compound	symmetry	system	theory	remark	result
B2 NiAl	-	-	AM05	-	electronic DOS in a window of about ±0.2 eV centered on the Fermi energy 0.426 states/eV per atom
Mo	#229	at 4.5 GPa	rev-vdW-DF2	-	electronic DOS in a window of about ±0.2 eV centered on the Fermi energy 0.633 states/eV per atom; ⟨v_F⟩ 8.116 10⁵ m/s
Co5 Fe1	#10	+3.6% shear strain between [010] and [001]	DFT-PBEsol	-	electronic DOS in a window of about ±0.2 eV centered on the Fermi energy 1.054 states/eV per atom; spin polarisation near the Fermi level -65.15 %; maximum local spin moment 2.438 μ_B; strain energy per atom 3.868 meV atom⁻¹; shear component of the stress tensor 3.241 GPa
Cd2Co3Ni3C2	P-4m2	-	RPBE	-	electronic DOS in a window of about ±0.2 eV centered on the Fermi energy 0.801 states/eV per atom
Fe3 Ni3 Pt2	#115	-	DFT (LDA)	-	electronic DOS in a window of about ±0.2 eV centered on the Fermi energy 1.077 states/eV per atom; spin polarisation near the Fermi level -52.53 %; maximum local spin moment 2.777 μ_B
Cr3 N4 Ta3	#99	-	DFT-PBE	doubtful	electronic DOS in a window of about ±0.2 eV centered on the Fermi energy 0.655 states/eV per atom
ReWS2Se2	P3m1	-	DFT (LDA)	-	electronic DOS in a window of about ±0.2 eV centered on the Fermi energy 0.489 states/eV per atom
As1 Cd1 Ge1 P1	#160	-3% uniaxial strain along [0001]	DFT-r2SCAN	-	electronic DOS in a window of about ±0.2 eV centered on the Fermi energy 0.294 states/eV per atom
Si5Ge2Sn3	R3m	at 3 GPa	DFT (LDA)	doubtful	electronic DOS in a window of about ±0.2 eV centered on the Fermi energy 0.111 states/eV per atom
B2 CoAl	#221	on the lattice of CoGa	DFT-r2SCAN	-	electronic DOS in a window of about ±0.2 eV centered on the Fermi energy 0.384 states/eV per atom; ⟨v_F⟩ 3.455 10⁵ m/s; spin polarisation near the Fermi level 59.35 %; maximum local spin moment 0.171 μ_B
C1 Hf1 Pb1 Sn1	#156	on the lattice of GePbCSn	DFT-PBEsol	-	electronic DOS in a window of about ±0.2 eV centered on the Fermi energy 0.526 states/eV per atom
Al3 Cu1 Ni2	#99	-	DFT-PBEsol	-	electronic DOS in a window of about ±0.2 eV centered on the Fermi energy 0.354 states/eV per atom
B2 TiRu	Pm-3m	-	DFT-PBE	-	electronic DOS in a window of about ±0.2 eV centered on the Fermi energy 0.257 states/eV per atom; ⟨v_F⟩ 7.087 10⁵ m/s
C1 Ge3 Nb4	#215	-	DFT (LDA)	-	electronic DOS in a window of about ±0.2 eV centered on the Fermi energy 0.764 states/eV per atom
Co3NiTi2	Amm2	-	DFT-PBE	-	electronic DOS in a window of about ±0.2 eV centered on the Fermi energy 1.136 states/eV per atom
VMo2S3Se3	P3m1	on the lattice of NbMo2S3Se3	optB88-vdW	-	electronic DOS in a window of about ±0.2 eV centered on the Fermi energy 0.186 states/eV per atom; spin polarisation near the Fermi level -53.94 %; maximum local spin moment 0.861 μ_B
Pb7Sn	P3m1	-	DFT-r2SCAN	-	electronic DOS in a window of about ±0.2 eV centered on the Fermi energy 0.240 states/eV per atom
cubic NbN	-	-	DFT-r2SCAN	-	electronic DOS in a window of about ±0.2 eV centered on the Fermi energy 0.433 states/eV per atom; ⟨v_F⟩ 8.986 10⁵ m/s
Mo1 S1 Ta1 Te3	#156	-	DFT (LDA)	-	electronic DOS in a window of about ±0.2 eV centered on the Fermi energy 0.676 states/eV per atom
C1 In1 Sc1 Zr1	#187	-3% biaxial strain in the (10-10) plane, other dimensions held	DFT-PBEsol	-	electronic DOS in a window of about ±0.2 eV centered on the Fermi energy 0.584 states/eV per atom; strain energy per atom 29.05 meV atom⁻¹; half-trace of the in-plane stress tensor (compression negative) -9.126 GPa
C3 Mo1 Nb1 Ta1	#156	-	DFT-PBEsol	-	electronic DOS in a window of about ±0.2 eV centered on the Fermi energy 0.461 states/eV per atom
Nb1 Se2	-	isolated sheet	GFN1-xTB (tight binding)	-	electronic DOS in a window of about ±0.2 eV centered on the Fermi energy 1.238 states/eV per atom
Mg1 Si2	#164	-	PBE+SOC	-	electronic DOS in a window of about ±0.2 eV centered on the Fermi energy 0.194 states/eV per atom; ⟨v_F⟩ 8.796 10⁵ m/s
C1 Re2 Si1 Y1	#63	+0.5% uniaxial strain along [001]	DFT-PBEsol	-	electronic DOS in a window of about ±0.2 eV centered on the Fermi energy 0.450 states/eV per atom; strain energy per atom 0.272 meV atom⁻¹; uniaxial stress (tension positive) 1.196 GPa